First-principles data

When a single H trapped at an O vacancy in amorphous In–Sb–O with an In:Sb cation ratio of 5:1 is calculated with HISS (remark: a learned potential made the glass; not checked against measurements), the site-to-site standard deviation of the H incorporation energy into the vacancy from H₂ gas, per H, q = 0 (empty) and q = +1 (filled), EF at the CBM is 0.47 eV and the site-to-site standard deviation of the H incorporation energy into the vacancy from H₂ gas, per H, q = +2 (empty) and q = +1 (filled), EF at the CBM is 0.74 eV.